Q: What does HSE06 on r²SCAN+rVV10 geometries give for Sc-substituted GaN in the rocksalt structure (Sc cation-site fraction 41.7%) (zero pressure, one Ga28Sc20N48 SQS) (remark: not checked against measurements)?
A: The highest filled level relative to the wurtzite phase's (aligned at the anions) is 0.72 eV and the lowest empty level relative to the wurtzite phase's (aligned at the anions) is -0.20 eV.

Q: What does ωB97M-V//PBE0-D3(BJ) give for gaseous Co(dmae)3 (dmae: 2-dimethylaminoethoxo) (remark: a ground state's spin is unsure)?
A: The energy of the quintet relative to the triplet is 2.4 kJ/mol and the energy of the broken-symmetry singlet relative to the triplet is 23.0 kJ/mol.

Task: estimate the r²SCAN+rVV10//rev-vdW-DF2 result for the reaction Al(CH3CH(CH2)CH3)2(EtCp)* → Al(CH3CH(CH2)CH3)2* + (EtCp)* on Al/Co-terminated CoAl(110) (remark: the same calculation in rev-vdW-DF2 missed its lab check; the program warned about an electronic state; the slab's lower magnetic state isn't used).
Answer: activation barrier from the adsorbed reactant 0.69 eV

Task: estimate the r²SCAN+rVV10 result for an F atom (in F3W; bonded to W; accepting an H bond from O; one of 3 alike) of the adsorbed product of the step O-H* + (O)2WF4* → (O)3WF3* + HF (earlier: WF6 binds at O-H and loses F as HF, then the grafted group loses F as HF to another O-H) on OH-terminated amorphous SiO2 (4.1 OH nm⁻²) (at a coverage of 0.69/nm²) (remark: one small patch, and a learned potential made the glass; the surface is metastable, as it has a lower form; the product may have lower forms).
Answer: bond length F-W 1.88 Å, hydrogen-bond length from H to its acceptor (accepted from O) 1.95 Å and height above the adsorbate-free surface's top heavy atom 1.1 Å